DFT results

ZrHfO4 [Pc, no. 7], complex formed by an yttrium-for-hafnium substitution and a fluorine-for-oxygen substitution, polar orthorhombic phase, Hf and Zr in alternate (001) planes, charge -1, spin 1/2, on the O site with 1 Hf and 2 Zr at a mean 2.11 Å, about C1 symmetry, nucleus: Hf with 7 O at 2.06 to 2.23 Å, 3.39 Å from the atom with the most spin / DD-PBE0 on HSE06 geometries (remark: hardly checked against measurements for such a metal; this charge is never the stable one; the isotropic part lacks core polarization) / isotropic hyperfine coupling constant of ¹⁷⁷Hf 27.9 MHz / axial part (A∥ − A_iso)/2 of the ¹⁷⁷Hf hyperfine tensor -0.86 MHz
monoclinic HfO2, complex formed by a tungsten-for-hafnium substitution and a strontium-for-hafnium substitution, charge -1, spin 1/2, about C1 symmetry, nucleus: Hf with 7 O at 2.06 to 2.26 Å, 3.45 Å from the atom with the most spin / PBEsol on HSE06 geometries (remark: hardly checked against measurements for such a metal; the isotropic part lacks core polarization) / isotropic hyperfine coupling constant of ¹⁷⁷Hf 10.1 MHz / axial part (A∥ − A_iso)/2 of the ¹⁷⁷Hf hyperfine tensor -0.21 MHz